| Compound | Space group | Theory | Remark | Energy of mixing from GaSe and GaS in the R3m structure [meV/atom] |
|---|---|---|---|---|
| Ga4SeS3 | Cm | HISS | doubtful: it includes the strain energy of another functional's geometry | 5.892 |